Calculated properties

According to revTPSS, Zr$_{2}$Ni$_{6}$Al$_{5}$ in Pm$\bar{3}$ has a formation energy of -0.62 eV/atom.
According to r²SCAN+rVV10, In2SiTe5 in Cmc21 has a formation energy of -0.27 eV/atom.
At the r²SCAN+rVV10 level, ordered GeSe$_{0.8}$S$_{0.2}$ in Cmc2$_{1}$ shows a formation energy of -0.25 eV/atom.
At the DFT-r2SCAN level, Li$_{2}$Nb$_{2}$Fe$_{3}$CoP$_{4}$ in P$\bar{4}$2m shows a formation energy of -0.66 eV/atom.
According to r²SCAN+rVV10, ScSbN in C2/m (NSP calculation) has a formation energy of -1.25 eV/atom.
At the r²SCAN+rVV10 level, CuZn$_{2}$GaTe$_{4}$ in I$\bar{4}$2m shows a formation energy of -0.42 eV/atom.
According to r²SCAN+rVV10, AuTaSbS$_{5}$ in P4/nmm has a formation energy of -0.28 eV/atom.
At the DFT-HSE06 level, MnTcO$_{3}$ in R3c shows a formation energy of -1.72 eV/atom.
According to DFT-r2SCAN, MnZr$_{3}$N$_{5}$ in P2$_{1}$/c has a formation energy of -1.52 eV/atom.
According to r²SCAN+rVV10, CsBi$_{2}$VO$_{6}$ in Cc has a formation energy of -1.96 eV/atom.
At the DFT-r2SCAN level, Nb$_{5}$B$_{3}$ in P$\bar{1}$ shows a formation energy of -0.63 eV/atom.
At the r²SCAN+U level, Mn$_{2}$TaMoO$_{6}$ in R3 shows a formation energy of -2.43 eV/atom.
According to r²SCAN+rVV10, Cu$_{2}$Bi in Fm$\bar{3}$m has a formation energy of 0.41 eV/atom.
According to DFT-r2SCAN, MoFe$_{3}$Au$_{3}$ZnSn in P3m1 has a formation energy of 0.13 eV/atom.
According to rev-vdW-DF2, AgPS$_{4}$ in P$\bar{1}$ has a formation energy of -0.08 eV/atom.
According to r²SCAN+U+rVV10, FeGeF7 in C2221 has a formation energy of -2.57 eV/atom.
According to r²SCAN+rVV10, CsTl$_{2}$Fe$_{3}$O$_{6}$ in P2$_{1}$ has a formation energy of -1.47 eV/atom.
At the DFT-r2SCAN level, Sc3ZrN in Pm-3m shows a formation energy of -0.68 eV/atom.
At the DFT-r2SCAN level, Zn3TiO5 in Pca21 shows a formation energy of -2.14 eV/atom.
At the r²SCAN+rVV10 level, Zn$_{3}$Sb$_{2}$P$_{4}$ in P2$_{1}$ shows a formation energy of -0.17 eV/atom.
At the DFT-r2SCAN level, ScZrN in R-3m shows a formation energy of -1.42 eV/atom.
At the PBE0 level, ordered Rb$_{0.5}$Li$_{0.5}$Cl in Cmcm shows a formation energy of -2.03 eV/atom.
At the DFT-r2SCAN level, HfRhAg2O5 in P2_1 shows a formation energy of -1.57 eV/atom.
According to DFT (LDA), manganese disulfide in Pa$\bar{3}$ has a formation energy of -0.63 eV/atom. Experimentally, MnS2 (hauerite, Pa-3) has a formation enthalpy of -223.8 kJ/mol (298 K).